adsorbed CH3F on Si–Ti-terminated C54-TiSi2(131) (lattice constants ordered a < b < c) by RPBE//rev-vdW-DF2 (remark: the same calculation in rev-vdW-DF2 missed its lab check on binding energies) → harmonic free energy of adsorption at 10 Pa and 200 °C 0.75 eV, harmonic free energy of adsorption at 10 Pa and 300 °C 0.96 eV, harmonic free energy of adsorption at 10 Pa and 400 °C 1.17 eV
CH3CH2CH2N(CH3)CH3 on the (101) face of Al/Cu-terminated θ-CuAl2 by optB88-vdW//rev-vdW-DF2 (remark: the same calculation in rev-vdW-DF2 missed its lab check on binding energies) → harmonic free energy of adsorption at 10 Pa and 200 °C 0.12 eV, harmonic free energy of adsorption at 10 Pa and 300 °C 0.39 eV, harmonic free energy of adsorption at 10 Pa and 400 °C 0.65 eV
Ni(PF3)4 on Al-terminated Ni2Al3(10-11) by optB88-vdW//rev-vdW-DF2 (remark: the same calculation in rev-vdW-DF2 missed its lab check on binding energies) → harmonic free energy of adsorption at 10 Pa and 200 °C 0.63 eV, harmonic free energy of adsorption at 10 Pa and 300 °C 0.89 eV, harmonic free energy of adsorption at 10 Pa and 400 °C 1.14 eV
cyclo[CH(SiI3)CHCHCHCH](ads) on HfSi(210) (Si-terminated, axis convention b < c < a) by rev-vdW-DF2 (remark: this method missed its lab check on binding energies) → harmonic free energy of adsorption at 10 Pa and 200 °C -1.14 eV, harmonic free energy of adsorption at 10 Pa and 300 °C -0.83 eV, harmonic free energy of adsorption at 10 Pa and 400 °C -0.53 eV